Computed values

r²SCAN+D4 predicts that crystalline borazine (BNH2) (at p = 0.5 GPa) has a hole mass (harmonic mean over directions) of 5.284 m_e. GGA-PBEsol predicts that Rb2NbO3F in #107 has a hole mass (harmonic mean over directions) of 1.644 m_e. GGA-PBEsol gives ordered MgMnS1.5Se0.5 in #8 (uniaxial strain ε = +2% along [001]) a hole mass (harmonic mean over directions) of 1.209 m_e, a largest spin moment on one atom of 4.090 μB, an energy relative to the unstrained cell of 1.523 meV/atom and a uniaxial stress, positive in tension of 1.159 GPa. BLYP gives LaYO2Te in #107 ((001) plane strained biaxially by -2.4%) a hole mass (harmonic mean over directions) of 0.481 m_e. GGA-PBEsol predicts that SrMgS2O8 in #148 (remark: doubtful) has a hole mass (harmonic mean over directions) of 2.966 m_e. GGA-PBEsol predicts that ordered In0.75Ga0.25P in #38 ((001) plane strained biaxially by +2.25%) has a hole mass (harmonic mean over directions) of 0.126 m_e, an energy relative to the unstrained cell of 6.964 meV/atom and a mean in-plane stress, positive in tension of 2.043 GPa. LDA predicts that Ba3TiO5 in #215 has a hole mass (harmonic mean over directions) of 1.032 m_e. r²SCAN+D3(BJ) gives F in I-43m (remark: doubtful) a hole mass (harmonic mean over directions) of 5.407 m_e. r²SCAN gives MgHgZn2TeSe3 in Cm (-1.5% biaxial strain in the (001) plane) a hole mass (harmonic mean over directions) of 0.280 m_e, an energy relative to the unstrained cell of 2.272 meV/atom and a mean in-plane stress, positive in tension of -0.883 GPa. rVV10 gives C12H10Cl2ZnN2O4 in #2 (uniaxial strain ε = -3% along [100]) (remark: doubtful) a hole mass (harmonic mean over directions) of 1.308 m_e. GGA-PBEsol predicts that K2ScH5 in #123 has a hole mass (harmonic mean over directions) of 2.572 m_e, a shear modulus (Hill average) of 9.25 GPa, a Young's modulus (Hill average) of 23.15 GPa, an elastic constant C11 of 29.88 GPa and an elastic constant C12 of 2.37 GPa. mTASK gives zinc-blende cadmium monosulfide (uniaxial strain ε = +2% along [110]) a hole mass (harmonic mean over directions) of 0.448 m_e. As measured, unstrained CdS (P63mc) has a hole mass of 0.8 m_e (300 K). r²SCAN predicts that LaCdPO in R-3m has a hole mass (harmonic mean over directions) of 0.468 m_e. r²SCAN predicts that RuP4 (ruthenium tetraphosphide) in #20 has a hole mass (harmonic mean over directions) of 0.383 m_e. GGA-PBEsol gives ZnB2SiO6 in R-3 (remark: doubtful) a hole mass (harmonic mean over directions) of 1.633 m_e. GGA-PBEsol gives In2Si2O7 in C2/m (remark: doubtful) a hole mass (harmonic mean over directions) of 1.988 m_e. vdW-DF3-opt1 predicts that C7H11NO4 in P21 (at 2 GPa) has a hole mass (harmonic mean over directions) of 2.627 m_e. r²SCAN+rVV10 gives ordered Mg0.5Cd0.5SnO2 in #25 a hole mass (harmonic mean over directions) of 0.752 m_e and a median energy of the optical transitions of 2.969 eV. r²SCAN predicts that Mg2SnZn2Te5 in I-4m2 has a hole mass (harmonic mean over directions) of 0.904 m_e. r²SCAN gives HfSiO4 (hafnium(IV) silicate) in #115 (remark: doubtful) a hole mass (harmonic mean over directions) of 3.325 m_e. optB88-vdW predicts that C8H4As2 in #14 (at p = 4 GPa) has a hole mass (harmonic mean over directions) of 0.449 m_e. rev-vdW-DF2 gives Ac2SiI2 in #164 ((0001) plane strained biaxially by +1%) a hole mass (harmonic mean over directions) of 0.453 m_e, an energy relative to the unstrained cell of 1.457 meV/atom and a mean in-plane stress, positive in tension of 0.574 GPa. HISS gives C11H17NSe3 in #1 (remark: doubtful) a hole mass (harmonic mean over directions) of 5.330 m_e. LDA gives TiSi2O6 in C2 (remark: doubtful) a hole mass (harmonic mean over directions) of 3.012 m_e. r²SCAN predicts that AgCd2AlSe4 in #8 (remark: doubtful) has a hole mass (harmonic mean over directions) of 0.396 m_e. LDA predicts that ordered Mg0.5Zn0.5O in #122 has a hole mass (harmonic mean over directions) of 0.984 m_e. GGA-PBEsol gives PbCdSe2 in #186 ([11-20] axis strained by -4.5%, remaining dimensions unchanged) a hole mass (harmonic mean over directions) of 0.991 m_e, an energy relative to the unstrained cell of 10.70 meV/atom and a uniaxial stress, positive in tension of -2.452 GPa. GLLB-SC gives tetragonal strontium molybdate(VI) (at p = 8 GPa) (remark: doubtful) a hole mass (harmonic mean over directions) of 2.984 m_e. GLLB-SC gives Pb3STe2 in #71 ((010) plane strained biaxially by -1.5%) (remark: doubtful) a hole mass (harmonic mean over directions) of 0.142 m_e. r²SCAN+D3(BJ)-ATM gives C6H4BClF3PO2 in C2/c (remark: doubtful) a hole mass (harmonic mean over directions) of 7.138 m_e. GLLB-SC gives Al6Se5S in P3m1 a hole mass (harmonic mean over directions) of 0.707 m_e. PBEsol+D3(BJ) predicts that β-acetonitrile (ethanenitrile) has a hole mass (harmonic mean over directions) of 1.587 m_e.